Calculated properties

Compound; Symmetry; System; Theory; Result
hexagonal Ru7B3; P63mc; P-for-B substitution (P_B), 16.7% P; HSE06; D(E) averaged from about 0.4 eV below to about 0.4 eV above E_F 0.660 states/eV per atom
monoclinic Hf3GeO8; P2/m; neutral H interstitial defect (H_i), 24-atom cell, from the pure elements; PBEsol; E_form 1.04 eV
YMoN3; P21/m; (110) surface, 6.0 Å film; r2SCAN+rVV10; computed band-gap energy 1.86 eV
tetragonal La12InSn3; P4/mmm; As-for-Sn substitution (As_Sn) (site 1 of 2), 1 in 6; PBEsol; D(E) averaged from about 0.4 eV below to about 0.4 eV above E_F 1.171 states/eV per atom